Computed values

We ran GFN1-xTB (tight binding) on SnSi5C6 [P3m1] (-1.6% biaxial strain in the (0001) plane) and found that its electron effective mass is 0.86 m_e.

We ran HSEsol on rutile (TiO2) (+2.4% biaxial strain in the (110) plane) and found that its calculated band gap is 3.12 eV. As measured, unstrained TiO2 (rutile, P42/mnm) has a band gap of 3.0 eV (bulk).

We ran DFT (r2SCAN) on HgMoTa2 [Fm-3m] and found that its formation energy is 0.30 eV/atom.

We ran PBE+D3(BJ) on BiAuAsCl [R3m] (remark: without LO-TO splitting) and found that its highest zone-center phonon is 279 cm-1.

We ran DFT (PBEsol) on InCo2As [P21] (remark: doubtful) and found that its lattice constant a is 4.773 Å and its lattice constant c is 4.947 Å.

When a 2D form of Sb4S3Te3 is calculated with LAK (remark: doubtful), the ionization potential is 6.02 eV.

We ran DFT (LDA) on ZnMgSbI [P3m1] (remark: doubtful: the cell is unstable against strain in DFT) and found that its elastic constant C11 is 41.84 GPa, its elastic constant C12 is 48.73 GPa, its elastic constant C13 is 19.69 GPa, its elastic constant C33 is 39.94 GPa and its elastic constant C44 is 6.15 GPa.

When InAg [P-6m2] (+2% uniaxial strain along [11-20]) is calculated with PBE+D3(BJ), the volume is 20.2 Å³/atom.

We ran rev-vdW-DF2 on CdGe2I6 [P-3m1] (+1.5% shear strain between [11-20] and [1-100]) (remark: doubtful) and found that its electron effective mass is 0.63 m_e.

When RhVTm [Pnma] is calculated with DFT (PBE), the volume is 18.7 Å³/atom.

We ran SevenNet-l3i5 (machine-learned potential) on Co3Fe5 [Im-3m] (+0.8% biaxial strain in the (001) plane) and found that its volume is 10.8 Å³/atom.

When C [Fd-3m] is calculated with PET-OMat-S (machine-learned potential) (remark: without LO-TO splitting), the highest zone-center phonon is 1244 cm-1. Experiment gives it a highest zone-centre phonon of 1332 cm⁻¹ (diamond, single crystal, T2g, Raman).

We ran MACE-MPA-0 (machine-learned potential) on LiNbO2 [P63/mmc] (remark: without LO-TO splitting) and found that its highest zone-center phonon is 534 cm-1.

When CsP4F13 [I-4] (-0.75% uniaxial strain along [001]) is calculated with HSE06@PBE, the calculated band gap is 6.25 eV.

We ran MACE-MPA-0 (machine-learned potential) on a sheet of SnSe2 (+3% biaxial strain in its plane) (remark: without LO-TO splitting) and found that its highest zone-center phonon is 206 cm-1.

When ScTaO4 [Cmc21] is calculated with DFT (PBEsol) (remark: doubtful), the hole mass (harmonic mean over directions) is 1.408 m_e.